Cr2MnC2 [Pnma] by PBE => modulus of rigidity 186 GPa, modulus of elasticity 470 GPa
LiNi₇ [#225], double counting: fixed, kelvin: 600 by PBEsol+DMFT at 600 K with a fixed double counting => DMFT magnetic-ion character of the band-edge states (lesser of the two edge values, 0 if there is no gap or a broad band defines it) 0.0 %
CsVOF₃ [#100] by r²SCAN+rVV10 => volumetric mass density 4.47 g/cm^3, atomization energy per atom 4.97 eV/atom
CaRh₂B₂ [#70] by r2SCAN => volumetric mass density 6.19 g/cm^3, ΔE vs. competing phases -39 meV per atom, N(EF) 0.16 per eV per atom
CsPt₂Se₃ [#166] by PBE => volume 30 A^3/atom
LiIrSi [#129] by PBE => volumetric mass density 7.66 g/cm^3, ΔE vs. competing phases -9 meV per atom, atomization energy per atom 5.10 eV/atom, N(EF) 0.21 per eV per atom
VBr3 [C2/c] by r²SCAN+U+rVV10 => net magnetic moment μ 0.0 Bohr magnetons per atom
MnRhSi [P-62m] by r2SCAN => computed electronic band gap 0.0 eV
LaZn₂Al₂(112) surface [#139] by r2SCAN => surface formation energy 1.2 J/m²
Mg2SnS4 [I-4] by r2SCAN => volumetric mass density 2.82 g/cm^3, ΔE vs. competing phases 70 meV per atom [experiment: Mg2SnS4 (orthorhombic, Pnma): density = 3.237 g/cm³ (single crystal, calculated from X-ray cell)]
ordered Mg₀.₅Zn₀.₅TiO₃ [#146] by DD-r²SCANH with spin-orbit coupling => computed electronic band gap 5.6 eV
RbMgSb [#129] by PBE => volumetric mass density 3.68 g/cm^3, atomization energy per atom 2.24 eV/atom
FeCr(BO₃)₂ [#148] by PBE => volume 9 A^3/atom
KCa₃OsO₆ [#167] by r2SCAN => volumetric mass density 5.05 g/cm^3, ΔE vs. competing phases 82 meV per atom, atomization energy per atom 5.30 eV/atom
Np₂Rh₂In [#127] by r2SCAN => net magnetic moment μ 0.0 Bohr magnetons per atom
NaCuSe [F-43m] by r2SCAN => volumetric mass density 4.97 g/cm^3, atomization energy per atom 3.04 eV/atom